Calculated properties

transition-state theory with Eckart tunneling on PW6B95-D3(BJ)//ωB97X-D3(BJ) run on the gas-phase ligand exchange SnCl4 + SiH(CH3)3 → SnHCl3 + SiCl(CH3)3 (remark: not checked against measurements) finished: log10 of the rate constant in cm³ molecule⁻¹ s⁻¹ (100 °C, high-pressure limit) = -29.1, log10 of the rate constant in cm³ molecule⁻¹ s⁻¹ (200 °C, high-pressure limit) = -26.0, log10 of the rate constant in cm³ molecule⁻¹ s⁻¹ (300 °C, high-pressure limit) = -23.9, log10 of the rate constant in cm³ molecule⁻¹ s⁻¹ (400 °C, high-pressure limit) = -22.5
optB88-vdW//rev-vdW-DF2 run on Zn(C2H5)2/Pt(111) (remark: the same calculation in rev-vdW-DF2 missed its lab check; some starts fell apart, so it may be short-lived) finished: adsorption energy (negative if bound) = -1.65 eV, formation energy (against Zn(s), CH4(g) and H2(g)) = 2.06 eV